r²SCAN run on Ba2YNbO6 in Fm-3m, (111) surface, ending in half a plane of Y over BaO3 finished: surface energy = 1.57 J/m2
r²SCAN run on clinocervantite (diantimony tetroxide), (100) surface plane, top layer half a plane of Sb, then O finished: surface energy = 0.57 J/m2
r²SCAN run on Pd(SeO3)2 in P21/c, (001) surface, ending in O over Se finished: surface energy = 0.68 J/m2
r2SCAN+rVV10 run on bismuth thiophosphate (BiPS₄) in Ibca, No. 73, (011) surface plane, top layer 2 S, then BiS₃ finished: surface energy = 0.24 J/m2
r²SCAN run on CaY2O4 in Fd-3m, (111) surface, ending in half a plane of Y over Ca finished: surface energy = 1.51 J/m2
r²SCAN run on vanadyl arsenate (VO(AsO₄)) in Pnma, No. 62, (001) surface plane, top layer 2 O (out of VO₂), then V (out of VO₂), O, As, 4 O, As, O, VO₂ and VO₂ finished: surface energy = 0.58 J/m2
r²SCAN run on LiSi₂B(001) surface in P4₂/nmc, No. 137, top layer Li, then Si finished: surface energy = 1.56 J/m2
r²SCAN run on Ag₂AlBO₄(100) surface in I4̄, No. 82, top layer O, then O finished: surface energy = 0.72 J/m2
r²SCAN run on Y₂Al₃Si₂(001) surface in C2/m, No. 12, top layer Si, then Y finished: surface energy = 1.25 J/m2
r²SCAN run on ordered Hf₀.₅Zr₀.₅N(101̄4) surface in R3̄m, No. 166, top layer HfZrN₂, then HfZrN₂ finished: surface energy = 1.62 J/m2
r²SCAN run on double perovskite Ba2MgWO6 in Fm-3m, (111) surface, ending in half a plane of Mg over BaO3 finished: surface energy = 1.24 J/m2
r²SCAN run on K2Mo2O7 in P-1, (010) surface, ending in 2 O over K finished: surface energy = 0.43 J/m2